Simulation summary

Within PBEsol, Mo₂Si₆W in C222 (uniaxially strained by -2.4% along [001]) is found to have a calculated band gap of 0.00 eV.